DFT results

rhombohedral Co₇Mo₃W₂Nb in R3m, -3.6% isotropic strain within the (0001) plane / DFT-r2SCAN / lattice parameter a 4.592 Å / c-axis lattice parameter 27.02 Å / ρ 11.72 g cm⁻³ / ⟨d_NN⟩ 2.454 Å / minimum distance from Mo to its nearest neighbors 2.657 Å / lattice strain Δd/d_0 of the (0001) planes 4.841 %
hexagonal ScCsS₂ in P6₃/mmc / DFT-PBEsol / calculated energy gap 1.53 eV